Computed values

crystal & space group & system & functional & remark & result \\
\hline
monoclinic (P21/c) Hf0.5Zr0.5O2 with N on 1.56% of the anion sites and F on 1.56% of the anion sites & - & zero pressure, one Hf16Zr16O62NF SQS & GGA-PBEsol & not checked against measurements & average high-frequency dielectric constant ε_∞ 5.14 \\
4H-SiC & P63mc & Se on Si's site next to a vacancy of Si, in the lowest form on its migration path & DD-r²SCAN & a rival form or path lies close; not checked against measurements & relaxation volume in charge state +1 with the Fermi level at the valence band maximum -5.4 Å^3; relaxation volume in charge state +1 with the Fermi level at the conduction band minimum -4.9 Å^3 \\
non-crystalline In-Zn oxide of metal composition In:Zn = 1:3 & - & Zn atom (bonded to 4 O; 3.23 Å from the defect) at an O vacancy (charge +2; the missing O was bonded to 3 In and 1 Zn; nearest metals Zn at 1.7 Å, In at 2.6 Å, In at 2.7 Å, In at 2.8 Å and Zn at 3.2 Å) & HSE06 on r²SCAN geometries & such values missed their lab check; a learned potential made the glass; includes a lasting rearrangement of the glass & ⁶⁷Zn quadrupolar coupling constant C_Q -18.1 MHz \\
isolated Al⁰–Sn⁰ atom pair & - & lowest-energy electronic solution found, vs. two non-interacting atoms & scalar-relativistic r²SCAN & not checked against measurements & energy relative to the separated atoms at R = 0.2 Å 11475.9 eV; energy relative to the separated atoms at R = 0.25 Å 7068.0 eV; energy relative to the separated atoms at R = 0.3 Å 4697.2 eV; energy relative to the separated atoms at R = 0.35 Å 3274.4 eV; energy relative to the separated atoms at R = 0.45 Å 1665.5 eV; energy relative to the separated atoms at R = 0.5 Å 1227.6 eV \\
MoF* → Mo* + F* on C-precovered Mo(110) (8.9 C/nm²) & - & in-plane cell area 1.12 nm² & rev-vdW-DF2 & this method missed its lab check on clean surfaces' barriers; the surface itself rearranges; the layer rearranges into a higher form than its reference, and a lower one may exist; the layer has a lower arrangement that the search missed; the barrier may be too high, as the path starts above the reactants' lowest state; may include a further rebuilding of the surface; the barrier may be too low, as DFT didn't follow the whole path & activation energy (E_a) relative to the adsorbed reactant state 0.92 eV \\
amorphous HfO2 with 6.7 OH per nm² & - & reaction [C6H6N]* + Ru(tmm)(CO)3 → [C6H6N]Ru(tmm)(CO)2* + CO (Ru(tmm)(CO)3 = tricarbonyl(trimethylenemethane)ruthenium) at a full inhibitor layer of aniline (bound by aniline + OH* → C6H6N* + H2O; 4.2 per nm²), less one molecule per cell,, 1.19 nm² cell, gas at 10 Pa & transition-state theory on HSE06-D3(BJ)//r²SCAN+rVV10 & not checked against measurements; from a constrained structure, not a true saddle; one patch of a glass that a learned potential made; with estimated vibrations & log10 of the site-normalized net reaction rate in s⁻¹ at 150 °C, with competing channels neglected -24.5; log10 of the site-normalized net reaction rate in s⁻¹ at 250 °C, with competing channels neglected -19.9; log10 of the site-normalized net reaction rate in s⁻¹ at 350 °C, with competing channels neglected -16.8 \\
Al(C2H5)F on the Al/Rh-terminated (110) surface of RhAl & - & - & rev-vdW-DF2 & - & d_min(Al–Rh), adsorbate Al to surface Rh 2.55 Å; minimum Al-Al bond length between adsorbate and surface 2.73 Å; d_min(F–Al), adsorbate F to surface Al 1.93 Å; Al–C bond length in the adsorbate 1.96 Å; C–H bond length in the adsorbate 1.10 Å; r(C–C) within the adsorbate 1.53 Å \\
beta-silicon nitride & - & hydrogen in an interstitial position, N↑ − N↓ equivalent to 1 μB at q = 0 and 0 μB at q = -1, higher-lying local minimum at q = 0 & HSE06 hybrid DFT & one charge is never the lowest (negative U); such values missed their lab check & ΔE_rel at q = 0, initial geometry q = -1 1.42 eV; Huang–Rhys factor in charge state 0, starting from the geometry of charge state -1 21; effective vibrational energy ħΩ of the charge 0 state along the 0/-1 configuration coordinate 63 meV; ΔE_rel at q = -1, initial geometry q = 0 1.79 eV; Huang–Rhys factor in charge state -1, starting from the geometry of charge state 0 21; effective vibrational energy ħΩ of the charge -1 state along the 0/-1 configuration coordinate 81 meV \\
hydrogen-terminated Ge(001)-2×1 surface & - & reaction GaCl3(g) + H* → GaCl2* + HCl(g) (exchange with a surface group; the two bonds swap partners) at a surface Ge atom, A = 2.56 nm² per surface cell & r²SCAN+rVV10 & - & new Ga-Ge bond length in the product 2.39 Å \\
the reaction CCHCH(C)O* → CCHO* + CHC* on Ir(211) & - & - & r²SCAN+rVV10//rev-vdW-DF2 & not checked against measurements & reaction energy with each species adsorbed separately -1.05 eV \\
La-doped monoclinic Hf0.75Zr0.25O2 (P21/c) with La on 6.25% of cation sites and charge-compensating vacancies on 1.56% of O sites & - & zero pressure, one Hf23Zr7La2O63 SQS & DFT-LDA & - & direction-averaged clamped-strain static permittivity 18.6; smallest principal component of the clamped static dielectric tensor 15.4; middle principal static relative permittivity at fixed strain 19.4; largest principal static dielectric constant at fixed strain 20.9 \\
gaseous RuS3 & - & name: ruthenium trisulfide & ωB97M-V//ωB97X-D3(BJ) & - & energy change of the anion on relaxation from the neutral geometry -0.18 eV \\
vapor-phase conversion of InCl3 and Zn(C2H5)2 into In(C2H5)Cl2 and Zn(C2H5)Cl by exchange of ligands & - & - & ωB97X-D3(BJ) & - & distance between the newly bonded In and C atoms in the first product 2.12 Å; Mayer bond order between the newly bonded In and C atoms in the first product 1.02; Hirshfeld stockholder charge on the first product's indium atom 0.62 e; length of the newly formed Zn–Cl bond in the second product 2.11 Å; MBO(Zn–Cl) for the new bond in the second product 1.02; Hirshfeld charge on Zn in the second product 0.50 e \\
gaseous [TaCl5]2 & - & name: tantalum pentachloride dimer & binary-encounter-Bethe (BEB) theory on Hartree-Fock orbitals with an ωB97M-V threshold & not checked against measurements; Hartree-Fock's electronic state may differ from DFT's & σ_ion (total, electron impact, 100 eV) 34.7 Å²; σ_ion (total, electron impact, 200 eV) 27.3 Å²; σ_ion (total, electron impact, 500 eV) 15.8 Å²; σ_ion (total, electron impact, 1000 eV) 9.55 Å² \\
non-crystalline In-Ga oxide of metal composition In:Ga = 2:1 & - & Ga atom (neighbours O at 1.82, 1.82, 1.83 and 1.95 Å; nearest metal In at 3.08 Å), undefected host, quenched structure no. 2 & HSE06 ΔSCF on r²SCAN geometries & not checked against measurements; a learned potential made the glass & gallium 2p core-level binding energy minus its mean value in the film without defects -0.03 eV \\
methylated a-SiO2 (SiOCH model) with 2.8 Si-CH3 and 1.4 OH per nm² & - & RuO4 adsorbed on a full inhibitor layer of butyltrihydroxysilane (bound by Si(nBu)(OH)3 → SiC4H11O3* + H*; 2.8 per nm²), less one molecule per cell,, A = 1.45 nm² per cell & optB88-vdW//r²SCAN+rVV10 & not checked against measurements; one patch of a glass that a learned potential made; the slab may have a lower form & molecular adsorption energy, E(surface + molecule) − E(surface) − E(molecule) -0.84 eV \\
a-ZrO2/a-Al2O3 interface with a nearby oxygen vacancy & - & 0.1 Å into the amorphous Al2O3 from interface 1, total charge +2, reaction: H in the O vacancy + H on a nearby anion → the vacancy + H2 & r2SCAN meta-GGA & one path at one site in one model; only H's modes are counted, with one too many at the saddle; not checked against measurements & ZPE correction to the forward barrier (H) -0.083 eV; zero-point correction to the forward migration or reaction barrier for ²H -0.059 eV; ΔE_ZPE,rev (H) -0.014 eV; zero-point energy correction to the reverse barrier for deuterium -0.010 eV; ZPE correction to ΔE_rxn with ordinary hydrogen (protium) -0.069 eV; zero-point vibrational energy (ZPVE) correction to the energy of reaction, deuterium case -0.049 eV \\
the reaction cyclo[C(CHC)CCCHCHCH]* → CCHCHCHC(C)CHC* on Ru(0001) & - & - & RPBE//rev-vdW-DF2 & - & activation energy (E_a) relative to the adsorbed reactant state 0.96 eV \\
Au substituting for Si at the Σ13 (510)[001] symmetric tilt grain boundary in diamond-cubic Si & - & substituting on the most open Si site, charge 0, one solute atom per 1.51 nm² & r2SCAN meta-GGA & not checked against measurements & energy of the segregated solute minus that of the solute on a substitutional site in bulk Si -0.81 eV \\
gas-phase dissociative electron attachment e⁻ + TiCpMe → TiCp + CH3⁻ & - & - & ωB97M-V//ωB97X-D3(BJ) & not checked against measurements; a ground state's spin is unsure & thermochemical onset at 0 K 3.00 eV \\
low-density amorphous InGaZnO4 (4.75 g/cm³) & - & Zn atom (bonded to 4 O; 3.51 Å from the defect) at interstitial H (charge -1; as H on metal; nearest metals Ga at 1.6 Å, In at 2.3 Å, Zn at 2.7 Å, Ga at 3.0 Å and Ga at 3.0 Å) & r2SCAN meta-GGA & not checked against measurements; a learned potential made the glass; usually not the lowest form at this charge; includes a lasting rearrangement of the glass; without the cell's charged background, about 0.2 eV higher per unit of positive charge; with the core hole its sign may differ & Zn 1s binding energy shift in the initial-state approximation, relative to the Zn mean in the pristine film -0.45 eV; Zn 1s BE shift (initial state only, same atom, defective minus pristine) -0.31 eV \\
isolated Be⁰–B⁰ atom pair & - & lowest-energy electronic solution found, vs. two non-interacting atoms & scalar-relativistic Hartree-Fock & not checked against measurements & energy relative to the separated atoms at R = 0.6 Å 48.63 eV; energy relative to the separated atoms at R = 0.7 Å 33.30 eV; energy relative to the separated atoms at R = 0.8 Å 23.63 eV; energy relative to the separated atoms at R = 0.9 Å 16.75 eV; energy relative to the separated atoms at R = 1 Å 11.66 eV; energy relative to the separated atoms at R = 1.1 Å 7.444 eV \\
fluorinated α-Al2O3(0001), with 10.2 F per nm² & - & reaction Al* + 3 F* + 2 C2H6(g) → Al vacancy + AlF(C2H5)2(g) + 2 HF(g) at a top Al atom (originally bonded to 3 F and 3 O), in a rebuilt form of the surface, 1.37 nm² cell & RPBE//r²SCAN+rVV10 & r2SCAN+rVV10 missed its lab check on which materials etch; the starting site has a lower form; the surface has many rebuilt forms, and lower ones may exist & overall reaction energy per atom removed 6.64 eV \\
Y on pristine free-standing 1L h-BN (single atom) & - & at its final position after adsorption & r²SCAN+rVV10 & - & electrons lost by Y according to Bader charge analysis 0.41 e; Hirshfeld spin population of Y, N↑ − N↓ 0.64 μ_B; net spin moment 1 μ_B; shortest Y–N interatomic distance 2.68 Å; shortest Y–B interatomic distance 2.73 Å \\
S at the coincidence interface of Cu(111) with N-terminated wurtzite AlN(000-1) & - & one solute atom per 0.72 nm², matched at 13:9 surface cells, rotated by 13.9°, AlN strained by -2.2% and -2.2% & r2SCAN meta-GGA & this method missed its lab check; an idealized interface, with no sites tried inside the AlN; the fracture surfaces are metastable; the conductor would break within itself first & Rice-Wang ΔW_sep per solute, solute retained on the cleaved Cu surface (< 0 embrittling) -1.93 eV; Δ(2γ_int), solute on the Cu fracture surface -0.43 J m-2 \\
amorphous WO3 with 4.1 OH/nm² (model of the native oxide on W) & - & pyridine adsorbed, A = 1.46 nm² per cell & transition-state theory on optB88-vdW//r²SCAN+rVV10 & not checked against measurements; one patch of a glass that a learned potential made & activation energy of non-dissociative desorption at 250 °C (Arrhenius) 1.14 eV; log10(k_des/s⁻¹) for molecular desorption at 150 °C 3.7; log10(k_des/s⁻¹) for molecular desorption at 250 °C 6.3; log10(k_des/s⁻¹) for molecular desorption at 350 °C 8.1; log10(k_des/s⁻¹) for molecular desorption at 450 °C 9.3 \\
gas-phase DEA channel GeCl4(py) + e⁻ → GeCl4⁻ + py & - & py: pyridine & r²SCAN-D4//ωB97X-D3(BJ) & not checked against measurements & thermochemical onset at 0 K -1.89 eV \\
CH2N(ads) → HCN(ads) + H(ads) on Al-terminated Al3Ta(110) & - & - & optB88-vdW//rev-vdW-DF2 & not checked against measurements & reaction energy with each species adsorbed separately 0.98 eV \\
Br atom loss from gaseous TeBr4 to form TeBr3 & - & - & PBE0-D3(BJ)//ωB97X-D3(BJ) & not checked against measurements & dissociation energy at 0 K 1.85 eV \\
gas-phase reaction Al(N(CH3)2)2(EtCp) → Al(cyclo[C(CH2CH2)CHCHCHCH])(N(CH3)2) + HN(CH3)2 & - & - & CCSD(T)//PBE0-D3(BJ) & not checked against measurements & Δ_rH(298 K) 139.4 kJ/mol \\
polar orthorhombic zirconium oxide & - & beryllium on the zirconium site & DD-RSH-CAM & this charge state isn't settled & d_NN(Be–O) at q = +3 1.61 Å; displacement of Be from the lattice site in charge state +3 0.93 Å; d_NN(Be–O) at q = +1 1.58 Å; displacement of Be from the lattice site in charge state +1 1.02 Å; d_NN(Be–O) at q = 0 1.62 Å; displacement of Be from the lattice site in charge state 0 0.83 Å \\
the transition state of the gas-phase protolysis Pt(CH3)3Cp + CH3OH → Pt(CH3O)(CH3)2Cp + CH4 & - & singlet path & ωB97X-D3(BJ) & - & distance between the Pt and C atoms of the bond being broken 2.34 Å; Mayer bond index of the breaking Pt···C bond 0.43; distance between the H and O atoms of the bond being broken 1.33 Å; Mayer bond index of the breaking H···O bond 0.34; forming Pt–O bond length 2.17 Å; Pt–O Mayer bond order (forming bond) 0.37 \\